Computed values

We ran PBE0-D3(BJ) on the gas-phase reaction TiEt → Ti + Et (remark: a ground state's spin is unsure) and found that its d(Ti-C) to the leaving ligand in the reactant is 2.111 Å, its total bond order to the leaving ligand (Wiberg-Mayer analysis) is 0.83, its relaxed stretching force constant of the bond being broken is 158 N/m, its net Bader charge on the leaving group in the reactant is -0.57 e and its non-ZPE-corrected dissociation energy to fragments in their unrelaxed geometries is 257 kJ/mol. When the gas-phase reaction TiEt(OMe)3 → Ti(OMe)3 + Et is calculated with PBE0-D3(BJ), the d(Ti-C) to the leaving ligand in the reactant is 2.080 Å, the total bond order to the leaving ligand (Wiberg-Mayer analysis) is 0.85, the relaxed stretching force constant of the bond being broken is 191 N/m, the net Bader charge on the leaving group in the reactant is -0.44 e and the non-ZPE-corrected dissociation energy to fragments in their unrelaxed geometries is 276 kJ/mol.